Calculated properties

[DFT-LDA] TiMoS4 (space group P-6m2), on the lattice of MoWS4 (remark: doubtful): DOS within ~0.2 eV of E_F = 0.178 states/eV per atom
[DFT (r2SCAN)] SrNb2C2 (space group P2/m), +2% biaxial strain in the (010) plane: DOS within ~0.2 eV of E_F = 0.570 states/eV per atom, strain energy per atom = 12.70 meV atom⁻¹, average in-plane stress (tensile positive) = 5.353 GPa
[DFT (PBE)] Hf3IrSi4 (space group Pm), in the Ti3IrSi4 lattice: DOS within ~0.2 eV of E_F = 0.363 states/eV per atom
[DFT (PBEsol)] LaReSbBi (space group I4/mmm): DOS within ~0.2 eV of E_F = 0.768 states/eV per atom
[BLYP] NbSnS4, two-dimensional crystal: DOS within ~0.2 eV of E_F = 0.461 states/eV per atom
[TPSS] Re2SSeTe2 (space group P3m1), in the W2SSeTe2 lattice: DOS within ~0.2 eV of E_F = 0.985 states/eV per atom
[DFT (PBEsol)] SnC (space group R3m): DOS within ~0.2 eV of E_F = 0.087 states/eV per atom
[DFT-LDA] GeTiCSn (space group Pmm2), -1% biaxial strain parallel to (001): DOS within ~0.2 eV of E_F = 0.577 states/eV per atom
[rev-vdW-DF2] ZrTi3NbN5 (space group I4mm), +1.2% biaxial strain parallel to (001): DOS within ~0.2 eV of E_F = 0.415 states/eV per atom, strain energy per atom = 5.991 meV atom⁻¹, average in-plane stress (tensile positive) = 7.352 GPa
[DFT (PBE)] NbWS2Se2, two-dimensional crystal, ε_biax = +4.5% in plane: DOS within ~0.2 eV of E_F = 0.449 states/eV per atom, strain energy per atom = 50.76 meV atom⁻¹, average in-plane stress σ_2D (+ tensile, − compressive) = 5.362 N/m
[rev-vdW-DF2] WReS4 (space group P-6m2), at p = 2 GPa: DOS within ~0.2 eV of E_F = 0.580 states/eV per atom, maximum local spin moment = 0.001 Bohr magnetons
[DFT (r2SCAN)] P2O2Se (space group I4/mmm), in the P2O2S lattice: DOS within ~0.2 eV of E_F = 0.090 states/eV per atom
[r2SCAN+D3(BJ)] Cd3Al2Ge3C2 (space group P-6m2), at p = 3 GPa: DOS within ~0.2 eV of E_F = 0.396 states/eV per atom
[rSCAN] MoIr (space group R-3m): DOS within ~0.2 eV of E_F = 0.771 states/eV per atom, avg. Fermi velocity v_F = 6.600 10⁵ m/s, ΔE relative to P-3m1 = -232.2 meV atom⁻¹
[DFT (PBE)] LiAg (space group P3m1), +3% uniaxial strain along [11-20]: DOS within ~0.2 eV of E_F = 0.342 states/eV per atom, avg. Fermi velocity v_F = 9.478 10⁵ m/s
[DFT (PBE)] CoPt3GeSi3 (space group Pm), at p = 4 GPa: DOS within ~0.2 eV of E_F = 0.292 states/eV per atom
[revPBE] HfTaO4 (space group R-3m): DOS within ~0.2 eV of E_F = 0.884 states/eV per atom
[DFT-LDA] FePd (space group P63/mmc), +2% biaxial strain parallel to (0001): DOS within ~0.2 eV of E_F = 0.824 states/eV per atom, avg. Fermi velocity v_F = 3.496 10⁵ m/s, spin polarization P close to the Fermi level = -62.66 %, maximum local spin moment = 2.792 Bohr magnetons; vs measured: unstrained FePd (CuAuI type, P4/mmm): ordered moment 2.85 μB (for Fe)
[DFT (r2SCAN)] CoPtCu (space group P3m1), +4.5% biaxial strain parallel to (0001): DOS within ~0.2 eV of E_F = 0.816 states/eV per atom, avg. Fermi velocity v_F = 3.678 10⁵ m/s, spin polarization P close to the Fermi level = -57.20 %, maximum local spin moment = 2.178 Bohr magnetons
[WC] B2 ScRu (space group Pm-3m): DOS within ~0.2 eV of E_F = 0.973 states/eV per atom, avg. Fermi velocity v_F = 4.951 10⁵ m/s
[DFT-LDA] Cd2Si2P3I3 (space group Cm), at p = 1 GPa: DOS within ~0.2 eV of E_F = 0.250 states/eV per atom
[DFT (PBE)] Sn2Cu (space group Fm-3m) (remark: doubtful): DOS within ~0.2 eV of E_F = 0.462 states/eV per atom, avg. Fermi velocity v_F = 11.27 10⁵ m/s
[DFT (PBEsol)] Ni2PBr (space group P-6m2): DOS within ~0.2 eV of E_F = 0.893 states/eV per atom, avg. Fermi velocity v_F = 2.721 10⁵ m/s
[DFT (PBE)] CuAl2-type Ta2Ni (space group I4/mcm): DOS within ~0.2 eV of E_F = 0.982 states/eV per atom